Calculated properties

reaction MoCp2Cl2(g) + 4 Zn(C2H5)2(g) → Mo(s) + 2 Zn(C2H5)Cl(g) + 2 Zn(g) + 2 CpH(g) + 6 C2H4(g) + 2 H2(g); rev-vdW-DF2 (remark: this method missed its lab check, putting depositions too far uphill); ΔE$_{el}$ for the reaction: 5.06 eV; Gibbs reaction energy at 200 °C, all gases at 1 bar each: -1.61 eV; Gibbs reaction energy at 300 °C, all gases at 1 bar each: -2.83 eV; Gibbs reaction energy at 400 °C, all gases at 1 bar each: -4.04 eV
shorted MIM capacitor with a wurtzite Al$_{0.67}$Sc$_{0.33}$N(0001) dielectric and W(110) electrodes, 8 cation planes thick, ordered alloy with zigzag chains of the rarer cation, bcc W strained to fit the film, abrupt single-domain model, with 1 N added for each outermost cation at its top interface, polarized away from the top interface, planes counted from the interface that the polarization points away from; r2SCAN+rVV10 (remark: not checked against measurements; an electrode reconstructed); average cation Bader charge in cation layer 7: 2.22 e; average cation Bader charge in cation layer 8: 2.10 e
the reaction Ir(acac)2* + H* → Ir(acac)* + Hacac* on Ir(211), Hacac: acetylacetone (enol), acac: acetylacetonate; harmonic transition-state theory on RPBE//rev-vdW-DF2 (remark: the saddle is only one stage's, and another may be higher; the barrier may be far too high, as the path may not begin at the reactant's lowest pose; DFT didn't follow the whole path); log10 of the forward rate constant in s⁻¹ at 200 °C, per site at unit coverages: -3.9; log10 of the forward rate constant in s⁻¹ at 300 °C, per site at unit coverages: -0.9; log10 of the forward rate constant in s⁻¹ at 400 °C, per site at unit coverages: 1.2; log10 k$_{b}$ (s⁻¹ per site, unit coverages) at 300 °C: -0.8
diamond cubic elemental silicon, B$_\text{Si}$-Cr$_\text{i}$ pair, q = 0, C3v; RPBE at r2SCAN's lattice (remark: further local modes may be missing); minimum B-Si bond distance at the defect in the 64-site cell with one k-point: 2.064 Å
amorphous indium-gallium oxide (1:2 In:Ga), Ga atom (bonded to 5 O at 1.89 to 2.04 Å), sample 3, generated by quenching, no defect introduced; r2SCAN with semicore states (remark: such values missed their lab check; a learned potential made the glass); ⁷¹Ga quadrupole coupling constant (C_Q): 14.1 MHz
acetylacetone (enol) adsorbed on bare amorphous HfO2, coverage 0.84 per nm², reacted: split into C5H7O2 (on Hf) and H (on O), 1 O-H bond opened; ωB97M-V//r2SCAN+rVV10 (remark: not checked against measurements; one small patch, and a learned potential made the glass; other products may be lower); energy of reactive adsorption from the gas phase, negative for exothermic adsorption: -2.95 eV
monoclinic (P21/c) HfO2 with Ba on 3.12% of the cation sites and W on 3.12% of the cation sites, stress-free, one quasi-random Hf30BaWO64 cell; DFT (LDA) (remark: not checked against measurements); pseudocubic short-axis length: 5.068 Å; length of the middle pseudocubic axis: 5.163 Å; long-axis lattice parameter of the pseudocubic cell: 5.204 Å
tungsten monocarbide (WC) in P-6m2, Fe impurity, chemical-potential range limited by precipitation of the pure elements or by vacancies forming spontaneously, without other compounds as competing phases; optB86b-vdW on r2SCAN geometries (remark: the same calculation in r2SCAN missed its lab check; this route is in doubt); equilibrium activation energy Q for diffusion via C vacancies in the W-rich limit, measured from its lowest-energy site: 7.70 eV; C-rich equilibrium activation enthalpy of diffusion via V_C, with its most stable site as the zero of energy: 9.17 eV
C in Fd-3m, Ir on C's site, charge 0, spin 1/2, about C3v symmetry, nucleus: C with 3 C at 1.50 Å and 1 Ir at 1.84 Å, 1.84 Å from the atom with the most spin; hybrid DFT (HSE06); A(¹³C) principal value (smallest in magnitude): 14.0 MHz; ¹³C hyperfine tensor eigenvalue with the second-largest absolute value: 14.0 MHz; largest-magnitude principal component of the carbon-13 HFC tensor: 116 MHz; core-polarization contribution to the ¹³C isotropic hyperfine coupling constant: -40.9 MHz
molybdenum-doped cubic SrTiO$_{3}$ (space group Pm-3m), 12.5% Ti-site substitution, 2.1×10²¹ cm⁻³, periodically doped with neutral impurities, r2SCAN cell parameters from before doping, excluding SOC; LAK on r2SCAN geometries (remark: not checked against measurements; its carriers are neither clearly free nor bound); computed band centre of the majority-spin Mo d impurity band in the band gap above the VBM: 2.25 eV; computed bottom edge of the Mo d level (majority spin) in the gap relative to the VBM: 1.82 eV; computed upper edge of the majority-spin molybdenum d level in the band gap above the valence-band maximum: 2.47 eV; fractional occupation of the majority-spin Mo d level within the gap: 63 %; share on Mo of the majority-spin Mo d level in the gap: 62 %
Ge(100)-(2×1) with coadsorbed OH and H (one pair per dimer, all OH along one edge of the dimer row), band of the skeletal bend at Hf bonded to three N and O (mixed with the torsion of CH3 bonded to N; skeletal bend at N bonded to two C and Hf; one mode per cell) at the reacting site after the step O-H* + Hf(NMe2)4 → O-Hf(NMe2)3* + HNMe2, simulation cell of 1.3 nm²; DFT (PBEsol) (remark: not checked against measurements; another conformer than in r2SCAN+rVV10; the product may have lower forms); absolute IR intensity A per cell (E-field perpendicular to the surface): 10 km/mol
P-doped 180° (010) domain wall (P on the Hf site) in the polar orthorhombic Pca2_1 phase of Hf$_{0.5}$Zr$_{0.5}$O$_{2}$, with tetragonal displacements inverted across the wall and no slip of the polar layers, giving local Pbca order, alternating cation planes normal to c, charge state +1, defect occupying (0, 0, 0) in reduced coordinates of the nonpolar parent, 53 Å² of wall per defect, wall motion taking oxygen across the cation plane; r2SCAN on r2SCAN+rVV10 geometries (remark: not checked against measurements; the defect partly reverses its neighbours; a lower path may be missing; uncorrected for its images' field, which can attract the wall); barrier to the wall stepping through the defect in the more favorable direction: 1.204 eV; barrier to the wall stepping through the defect in the less favourable direction: 1.426 eV; overall DW propagation barrier across the defect site (easier direction): 1.828 eV; overall barrier to wall passage through the defect, higher-barrier direction: 1.829 eV
gaseous CrBr2, name: chromium dibromide; binary-encounter-Bethe (BEB) theory on G0W0 levels//ωB97X-D3(BJ) (remark: not checked against measurements); electron collisional ionisation rate coefficient in a Maxwellian plasma with kT_e = 2 eV: 4e-16 m³/s; electron collisional ionisation rate coefficient in a Maxwellian plasma with kT_e = 3 eV: 3.3e-15 m³/s; electron collisional ionisation rate coefficient in a Maxwellian plasma with kT_e = 5 eV: 2.1e-14 m³/s; electron collisional ionisation rate coefficient in a Maxwellian plasma with kT_e = 10 eV: 9.7e-14 m³/s
hafnium zirconate (HfZrO$_{4}$) in Pc, Al$_\text{Zr}$-Ga$_\text{Hf}$ pair, polar orthorhombic phase, Hf and Zr in alternate (001) planes, charge -1, spin 1/2, about C1 symmetry, nucleus: O with 2 Zr at 2.01 to 2.24 Å and 1 Hf at 2.13 Å, 2.63 Å from the atom with the most spin; r2SCAN on HSE06 geometries (remark: this charge is never the stable one); eQV_zz/h at the ¹⁷O nucleus: 1.58 MHz; ∫(ρ↑ − ρ↓) dV over the atom's Voronoi cell: 0.071 electrons
bare (10-10) face of AlN, Hf atom (bonded to 4 N, and to 2 N of the surface) of intact adsorbed Hf(NMe2)4, at a coverage of 0.59/nm²; r2SCAN ΔSCF on r2SCAN+rVV10 geometries (remark: its lab check passed, but had no case like this; partly dissociated, with a bond stretched by over 18%; its calibration, in a metal, may not carry over; less sure for a transition metal in a compound); Hf 4f7/2 binding energy (referenced to the vacuum level of the adsorbate-free surface, calibrated to one measured line): 21.51 eV
4H-carborundum in P6$_{3}$mc, S$_\text{C}$-V$_\text{C}$ pair, 4H polytype, charge 0, C1 symmetry, atom: the defect's S, with 4 Si as neighbours; DFT (r2SCAN) (remark: the structure may be metastable in r2SCAN); largest eigenvalue of the on-site force-constant matrix (all other atoms held fixed): 20.8 eV/Å²; on-site IFC (intermediate axis, other atoms fixed): 19.5 eV/Å²; smallest eigenvalue of the on-site force-constant matrix with all other atoms held fixed: 11.9 eV/Å²
reaction Al(C$_{2}$H$_{5}$)$_{3}$* → Al(C$_{2}$H$_{5}$)$_{2}$* + C$_{2}$H$_{5}$* on the Al/Ir termination of IrAl(110) precovered by F at 9.8 per nm², A = 1.02 nm²; harmonic transition-state theory on rev-vdW-DF2 (remark: this method missed its lab check on clean surfaces' barriers; the surface itself rearranges; an adsorbed state may be short-lived; it may split as it lands; the layer has a lower arrangement that the search missed; the saddle has no imaginary mode on a rigid slab; the search may have missed a lower arrangement of the layer; may include a further rebuilding of the surface; may be too fast, as any rise to the separated fragments isn't counted); log10 of the rate constant of the forward reaction in s⁻¹ at 200 °C: 12.6; log10 of the rate constant of the forward reaction in s⁻¹ at 300 °C: 12.6; log10 of the rate constant of the forward reaction in s⁻¹ at 400 °C: 12.6
carbon-doped oxide (SiCOH) with one CH3 per Si (amorphous Si$_{22}$C$_{22}$O$_{33}$H$_{66}$ model), reaction Si-CH3 + HBr → Si-Br + CH4 of one molecule with one Si-CH3 bond, one site picked for a low-lying TS, d(Si–C) = 1.84 Å, attacked Si bound to 3 O + 1 C, leaving C to 3 H + 1 Si, ∠Si–C–X = 111°, 111°, 112°; PBE0-D3(BJ) on r2SCAN+rVV10 geometries (remark: the same calculation in r2SCAN+rVV10 missed its lab check on reaction energies; the glass is a bond-switching model); reaction energy (relative to the gas-phase molecule and pristine glass, by-product in the gas phase, negative if exothermic): -0.95 eV
amorphous Si3N4 with 4.3 NH2 and 4.3 NH per nm², reaction NH2* + H2S → SH* + NH3 (surface group's replacement), simulation cell of area 1.16 nm²; HSE06-D3(BJ)//r2SCAN+rVV10 (remark: not checked against measurements; its edge-sharing tetrahedra may be unusually reactive; one patch of a glass that a learned potential made); reaction energy from separated reactants to separated products: -0.15 eV
wurtzite indium mononitride in P6$_{3}$mc, Zr$_\text{In}$ center, 1×10²⁰ cm⁻³ of defects in the +1 charge state, neglecting phonon-carrier scattering; r2SCAN + T-matrix and Boltzmann transport (remark: this method missed its lab check on dopants that give free carriers; the defect's scattering is probably a little low); phonon thermal conductivity normal to the c-axis at 300 K: 81.1 W/(m·K); κ$_{ph}$(300 K) along c: 87.4 W/(m·K)
In-Ga-Zn oxide (amorphous, 1:3:6 metal atomic ratio), Ga atom (bonded to 4 O; 3.75 Å from the defect) at an O vacancy holding one H (charge +1; as H on metal; the missing O was bonded to 4 Zn; nearest metals Zn at 2.0 Å, Zn at 2.0 Å, Zn at 2.9 Å, Zn at 2.9 Å and Zn at 3.3 Å); DFT (r2SCAN) (remark: such values missed their lab check; a learned potential made the glass); ⁷¹Ga quadrupole coupling constant (C_Q): 18.6 MHz; η$_{Q}$: 0.60
bare hexagonal La2O3(0001), O atom (bonded to C; O-C 1.14 Å) of intact adsorbed Mo(CO)6, coverage 0.83 per nm²; r2SCAN ΔSCF on r2SCAN+rVV10 geometries (remark: its lab check passed, but had no case like this; the substrate's O line converged slowly; a bond of the surface opens); O 1s XPS shift due to initial-state effects, measured from the substrate's own peak: 3.84 eV
In-Ga-Zn oxide (amorphous, 2:3:1 metal atomic ratio), Zn atom (bonded to 4 O; to 5 O without the defect; 2.26 Å from the defect) at an O vacancy (charge +2; the missing O was bonded to 2 In and 2 Zn; nearest metals In at 1.8 Å, Zn at 2.0 Å, Zn at 2.3 Å, In at 3.0 Å and Ga at 3.3 Å); DFT (r2SCAN) (remark: not checked against measurements; a learned potential made the glass; without the cell's charged background, about 0.2 eV higher per unit of positive charge; with the core hole its sign may differ); initial-state Zn 1s core-level binding energy shift relative to the Zn average in the defect-free film: 0.44 eV; initial-state zinc 1s core-electron binding energy minus that of the same atom without the defect: 0.25 eV
cubic Y2O3 in Ia-3, Ca on Y's site next to interstitial H, charge -1, spin 1/2, on the Y site with 6 O at a mean 2.28 Å, about C1 symmetry, nucleus: Y with 6 O at 2.24 to 2.33 Å and 1 H at 2.32 Å, 2.32 Å from the atom with the most spin; DD-PBE0 on HSE06 geometries (remark: this charge is never the stable one); ∫(ρ↑ − ρ↓) dV over the atom's Voronoi cell: -0.005 electrons
amorphous In-Ga-Zn oxide (In:Ga:Zn = 2:1:1), O atom (bonded to 2 In, 1 Ga and 1 Zn; 3.50 Å from the defect) at interstitial H (charge -1; as H on metal; nearest metals In at 1.8 Å, In at 2.1 Å, In at 2.8 Å, Ga at 3.1 Å and In at 3.2 Å); DFT (r2SCAN) (remark: such values missed their lab check; a learned potential made the glass; usually not the lowest form at this charge); nuclear quadrupole coupling constant C_Q of ¹⁷O: 1.69 MHz; η$_{Q}$: 0.81
Ge dangling bond with two Ge and one O back bonds near the Ge(001)/Al$_{2}$O$_{3}$ interface, 0.9 Å into the Ge from interface 1, the upper (001) face of Ge against Al2O3, total charge 0, reaction: Ge• + H2 → Ge-H + H; RPBE (remark: one path at one site in one model; not checked against measurements); reaction energy from isolated reactants to isolated products: 1.76 eV
BN in F-43m, Be on B's site next to a vacancy of B, in its lowest form at each charge; hybrid DFT (HSE06) (remark: the spin is unsure; the pair may not be bound; not checked against measurements); (0/-) acceptor level above the valence band: 0.94 eV; pressure coefficient of the (0/-1) transition level relative to the valence band maximum: -5 meV/GPa; pressure derivative of the (0/-1) level depth below the conduction-band minimum: 8 meV/GPa
Bi_5 on single-layer WS$_{2}$, no chemical reaction with the support; rev-vdW-DF2 (remark: the same calculation in r2SCAN+rVV10 missed its lab check); ΔE(upright or heaped − flat-lying): -0.93 eV
uncovered (111) face of rhodium, C atom (bonded to H, 2 C and Hf, and to Rh of the surface) of intact adsorbed HfCp(NMe2)3, at a coverage of 1.01/nm²; r2SCAN+rVV10 (remark: partly dissociated, with a bond stretched by over 18%); bonded C–H distance: 1.12 Å; minimum C–C bond length: 1.49 Å; longest C–C bond length: 1.52 Å; bonded C–Hf distance: 2.54 Å; bond length between adsorbate C and surface Rh: 2.18 Å; vertical distance above the highest heavy atom of the adsorbate-free surface: 2.1 Å
amorphous Ga-Zn oxide (Ga:Zn = 1:5), O atom (bonded to 1 Ga and 3 Zn; 3.16 Å from the defect) at an O vacancy with one H 2.4 Å away (charge -1; as H on metal; the missing O was bonded to 4 Zn; the metals nearest to the vacant site are Zn at 1.6 Å, Zn at 1.6 Å, Zn at 1.8 Å, Zn at 2.3 Å and Zn at 3.2 Å); DFT (r2SCAN) (remark: not checked against measurements; a learned potential made the glass; the structure isn't a minimum in HSE06; it may ionize in a larger cell; metals trap two of the electrons, and in HSE06 such forms are almost never as stable as charge +1; without the cell's charged background, about 0.2 eV higher per unit of positive charge; with the core hole its sign may differ); initial-state O 1s core-level binding energy shift relative to the O average in the defect-free film: -0.06 eV; initial-state oxygen 1s core-electron binding energy minus that of the same atom without the defect: -0.28 eV
Si$_{0.5}$Ge$_{0.5}$(100)-(2×1) with the single dangling bond of every dimer atom passivated by H, band of the symmetric C-H stretch of CH2 bonded to C and N (one mode per cell) at the reacting site after the step Si-H* + Hf(NEtMe)4 → Si-Hf(NEtMe)3* + HNEtMe, simulation cell of 1.2 nm²; rev-vdW-DF2 (remark: one random arrangement of the alloy; the product may have lower forms); mean bond length ⟨r⟩ of the stretching bonds: 1.113 Å
rhombohedral lanthanum aluminium oxide, Sr$_\text{La}$-H$_\text{i}$ pair, charge state 0, C1 symmetry; RPBE at r2SCAN's lattice; H-O bond distance at the defect site: 0.991 Å; H···A distance (A = nearest acceptor faced by the defect H, here O): 1.729 Å